Computed values

1. the reaction SiF2N(CH3)2* → SiFN(CH3)2* + F* on Si/Ti-terminated C54-TiSi2(131) (axes a < b < c): rev-vdW-DF2 d(Si–F) at the transition state for the bond being cleaved 2.17 Å, imaginary frequency of the transition state (magnitude, rigid slab) 153 cm^-1, Q_ads^TS (Bader, net) -0.61 e, zero-point vibrational energy correction to the forward reaction barrier -0.02 eV